Simulation summary

Formula	Space group	System	Method	Result	measured
rock-salt SrO	Fm-3m	-	SCAN	D$_{calc}$ 5.06 g/cc	density 5.1 g/cm³ (cubic, 298 K)
V$_2$TiO$_4$	Cmmm	-	r²SCAN+U	D$_{calc}$ 4.59 g/cc; energy above the convex hull of competing phases 56 meV/atom	-
ZnCo$_3$C	Pm-3m	-	DFT (r2SCAN)	D$_{calc}$ 8.19 g/cc; energy above the convex hull of competing phases 131 meV/atom; cohesive energy E$_c$ 4.55 eV/atom; total density of states (TDOS) at E$_F$ 0.57 per eV per atom	-
In$_2$MgCu$_2$S$_5$	C222$_1$	-	DFT (r2SCAN)	D$_{calc}$ 4.18 g/cc; energy above the convex hull of competing phases 12 meV/atom; cohesive energy E$_c$ 3.74 eV/atom	-
ZrSc$_2$N$_3$	P-3m1	-	DFT (r2SCAN)	D$_{calc}$ 5.33 g/cc; energy above the convex hull of competing phases 11 meV/atom; cohesive energy E$_c$ 6.82 eV/atom; total density of states (TDOS) at E$_F$ 0.16 per eV per atom	-
Ca$_3$P$_{14}$	P2$_1$/c	-	DFT (r2SCAN)	D$_{calc}$ 2.38 g/cc; energy above the convex hull of competing phases 40 meV/atom; cohesive energy E$_c$ 3.66 eV/atom	-
TbYAl	Pnma	no spin	DFT (r2SCAN)	D$_{calc}$ 5.71 g/cc; total density of states (TDOS) at E$_F$ 0.777 per eV per atom	-
MgK$_2$GeSe$_4$	I-42m	-	r²SCAN+rVV10	D$_{calc}$ 3.86 g/cc; energy above the convex hull of competing phases -16 meV/atom; cohesive energy E$_c$ 3.46 eV/atom	-
Ni2In-type NiMnGe	-	-	DFT (r2SCAN)	D$_{calc}$ 7.88 g/cc; energy above the convex hull of competing phases 41 meV/atom; cohesive energy E$_c$ 4.21 eV/atom; total density of states (TDOS) at E$_F$ 0.31 per eV per atom	-
AlLiK$_2$H$_6$	R-3m	-	DFT (r2SCAN)	D$_{calc}$ 1.62 g/cc; energy above the convex hull of competing phases -21 meV/atom; cohesive energy E$_c$ 2.46 eV/atom	density 1.571 g/cm³
NH$_4$AlF$_4$ (ammonium tetrafluoroaluminate)	P4$_2$/mbc	-	r²SCAN+rVV10	D$_{calc}$ 2.53 g/cc; energy above the convex hull of competing phases -36 meV/atom; cohesive energy E$_c$ 4.32 eV/atom	-
NiKSbO$_4$	Cm	-	r²SCAN+U	D$_{calc}$ 4.66 g/cc; energy above the convex hull of competing phases 38 meV/atom	-
Li3HgN	Pm-3m	-	DFT (r2SCAN)	D$_{calc}$ 5.91 g/cc; energy above the convex hull of competing phases 63 meV/atom; cohesive energy E$_c$ 2.34 eV/atom; total density of states (TDOS) at E$_F$ 0.04 per eV per atom	-
orthorhombic ZnSnN2	Pna21	-	r²SCAN+rVV10	D$_{calc}$ 6.59 g/cc; energy above the convex hull of competing phases -107 meV/atom; cohesive energy E$_c$ 3.84 eV/atom	-
Ga$_5$Pu	I4/mmm	-	DFT (r2SCAN)	D$_{calc}$ 8.43 g/cc; energy above the convex hull of competing phases 1 meV/atom; cohesive energy E$_c$ 3.24 eV/atom; total density of states (TDOS) at E$_F$ 0.51 per eV per atom	-
post-spinel V$_2$CaO$_4$	-	-	r²SCAN+rVV10	D$_{calc}$ 4.69 g/cc; energy above the convex hull of competing phases -57 meV/atom; cohesive energy E$_c$ 6.29 eV/atom	-